Calculated properties

C28H16N2 (C2/c); DD-r2SCANH (remark: doubtful: the k-mesh, or the interpolation on it, may be too coarse); calculated bandgap: 2.73 eV
CrIn (Fd-3m); PBEsol+DMFT; calculated bandgap: 0.00 eV